First-principles data

Within r2SCAN meta-GGA, BaZr4Ru2Bi2 (space group P4/mmm) is found to have a specific surface energy of the easiest face in its most favourable termination of 0.37 J m⁻² and a work function Φ for the most stable facet and termination of 3.81 eV.
Within r2SCAN meta-GGA, hexagonal BaSc₆Se₉ (space group #189) is found to have a specific surface energy of the easiest face in its most favourable termination of 0.30 J m⁻² and a work function Φ for the most stable facet and termination of 4.99 eV.